* ScMn3Bi4O12 (C2, No. 5): r2SCAN+U shifted to the HSE06 gap zero-frequency electronic refractive index 2.45, optical dielectric constant 6.01, index of refraction n for 589 nm light 2.69, static electronic birefringence 0.087, 589 nm birefringence 0.140, direct absorption onset at α = 1 μm⁻¹ 2.37 eV
* Pd4Si (P4/nbm, No. 125): r²SCAN formation energy per atom -0.45 eV atom⁻¹
* LaAgSe2O8 (P-3m1, No. 164): r²SCAN DOS effective mass m_d* of the conduction band 0.55 m_e, N_c at 300 K 1e+19 cm^-3, energy of the next conduction band above the lowest one 1.31 eV, hole effective mass m_p* 11 m_e, m_dh* 28 m_e, effective density of states in the valence band at 300 K 3.8e+21 cm^-3
* Rh2CaSr7O12 (R32, No. 155): r²SCAN effective density of states in the valence band at 300 K 1.8e+20 cm^-3, splitting between the top valence band and the next same-spin band 0.03 eV, energy separation between the spin-up and spin-down valence-band maxima 0.17 eV
* Na3PoF (Pm-3m, No. 221): HSE06 calculated energy gap 2.19 eV
* C17H14O6S (P-1, No. 2): r2SCAN+rVV10 shifted to the HSE06 gap direct absorption onset at α = 1 μm⁻¹ 3.67 eV, calculated absorption edge offset above E_g 0.12 eV, direct absorption onset at α = 10 μm⁻¹ 4.00 eV, direct contribution to the absorption coefficient at 589 nm 0.00 per μm, ideal solar cell efficiency for a 0.5 μm thick absorber with direct absorption only 0.6 %
* In3IrBa (I4mm, No. 107): r²SCAN 5p orbital population per In atom (occupied states) 2.2, indium 5p band centre (filled states only, Fermi level at zero) -2.62 eV
* C24H30Dy2O18P6 (P-1, No. 2): r2SCAN+rVV10 average Bader volume of Dy 13.8 Å^3, average Bader volume of H 5.5 Å^3, average Bader volume of C 10.6 Å^3, average Bader volume of P 3.5 Å^3, average Bader volume of O 18.0 Å^3
* BiBaS3 (P2_12_12_1, No. 19): r2SCAN+rVV10 mean net atomic charge of Ba from Bader analysis 1.49 e, mean net atomic charge of Bi from Bader analysis 1.29 e, mean net atomic charge of S from Bader analysis -0.93 e
* Zn2PtCa2 (C2/m, No. 12): r²SCAN intensity reflection coefficient at 450 nm 54 %, intensity reflection coefficient at 550 nm 55 %, intensity reflection coefficient at 633 nm 54 %, intensity reflection coefficient at 650 nm 57 %
* InNb4Ta (C2/m, No. 12): r²SCAN absorptive part of the interband relative permittivity at 0.5 eV 112, absorptive part of the interband relative permittivity at 0.75 eV 70, absorptive part of the interband relative permittivity at 1 eV 44, absorptive part of the interband relative permittivity at 1.25 eV 38, absorptive part of the interband relative permittivity at 1.5 eV 30, absorptive part of the interband relative permittivity at 2 eV 23
* C4H8Li2O8 (P-1, No. 2): r2SCAN+rVV10 1s orbital population per H atom (occupied states) 0.5, occupied H 1s band center relative to the valence band maximum -6.25 eV, 2p orbital population per C atom (occupied states) 2.2, occupied C 2p band center relative to the valence band maximum -5.50 eV, 2p orbital population per O atom (occupied states) 4.8, occupied O 2p band center relative to the valence band maximum -3.30 eV
* VFeCs2S4 (Fddd, No. 70): r2SCAN+rVV10 formation energy per atom -1.30 eV atom⁻¹
* GaCo2Gd6 (Immm, No. 71): r²SCAN elastic constant C44 24.3 GPa, elastic constant C55 21.1 GPa, elastic constant C66 32.8 GPa
* Pt12AgGa3 (P4/mmm): r²SCAN absorptive part of the interband relative permittivity at 0.5 eV 71, absorptive part of the interband relative permittivity at 0.75 eV 65, absorptive part of the interband relative permittivity at 1 eV 45, absorptive part of the interband relative permittivity at 1.25 eV 33, absorptive part of the interband relative permittivity at 1.5 eV 29, absorptive part of the interband relative permittivity at 2 eV 33
* MnGa2Br4Cl4 (C2/m): r2SCAN+U+rVV10 CBM effective mass 0.60 m_e
* Na4PoS (I4_1/amd, No. 141): r2SCAN + spin-orbit coupling spin splitting ΔE_VB 0.00 meV, spin-splitting coefficient α_VB 0.00 eV Å, conduction band spin-splitting energy 0.00 meV, k-linear conduction-band spin-splitting coefficient 0.00 eV Å
* GaFe2Si (P4/mmm, No. 123): r²SCAN 3p orbital population per Si atom (occupied states) 2.8, silicon 3p band centre (filled states only, Fermi level at zero) -5.06 eV
* MnCu3NaS4 (P-43m, No. 215): r²SCAN wavelength of the dip in R(λ) 600 nm, minimum reflectance of the dip 13 %
* Mn4Cr5 (I4/mmm, No. 139): r²SCAN cell volume per atom 14.1 Å^3/atom
* Mg2LaSr (P4/mmm, No. 123): r²SCAN energy width ΔE of the hyperbolic window 0.00 eV, ⟨ε_2^inter⟩ (800–2500 nm) 37
* In2Ca6N (Fm-3m, No. 225): r²SCAN absorptive part of the interband relative permittivity at 3 eV 9.3, absorptive part of the interband relative permittivity at 5 eV 5.9
* Pd4Ca3Si4 (I-43m, No. 217): r²SCAN formation energy per atom -0.74 eV atom⁻¹
* P3N3Cl3F3 (Cmc21): r2SCAN+rVV10 average Bader volume of P 3.8 Å^3, average Bader volume of N 19.6 Å^3, average Bader volume of Cl 31.8 Å^3, average Bader volume of F 16.2 Å^3
* Ag4SbTe (P4/mmm, No. 123): r²SCAN resistivity × MFP, worst axis 52.6 ×10⁻¹⁶ Ω m²
* ZrCu2Tl2Se4 (C2/m, No. 12): r²SCAN zz component of the Tl electric-field-gradient tensor in its principal axis system -4.44 ×10²¹ V/m², EFG asymmetry parameter η at the Tl site 0.22, zz component of the Cu electric-field-gradient tensor in its principal axis system 1.10 ×10²¹ V/m², EFG asymmetry parameter η at the Cu site 0.38, Cu quadrupolar coupling magnitude 5.87 MHz, highest Cu NQR frequency 3.01 MHz
* Sn3Pd4Y (Pm, No. 6): r²SCAN absorptive part of the interband relative permittivity at 3 eV 9.8, absorptive part of the interband relative permittivity at 5 eV 7.9
* Os2NpU3 (Cm, No. 8): r²SCAN formation energy per atom -0.15 eV atom⁻¹
* LaPt2As2 (I4/mmm): r²SCAN 5d orbital population per La atom (occupied states) 2.1, lanthanum 5d band centre (filled states only, Fermi level at zero) -3.02 eV, 4f orbital population per La atom (occupied states) 0.2, lanthanum 4f band centre (filled states only, Fermi level at zero) -1.85 eV, 5d orbital population per Pt atom (occupied states) 8.8, platinum 5d band centre (filled states only, Fermi level at zero) -3.85 eV
* Pd4Ni2As3 (Amm2, No. 38): r²SCAN CIE L* 77, color coordinate a* 1, b* value 4, chroma (C*_ab) 4
* BaLa3Se4 (P63/mmc): r2SCAN+rVV10 optical dielectric constant (real part, 633 nm) 0.70, optical dielectric constant (imaginary part, 633 nm) 2.2
* Cs3MnH5 (I4/mcm): r²SCAN splitting between the top valence band and the next same-spin band 0.24 eV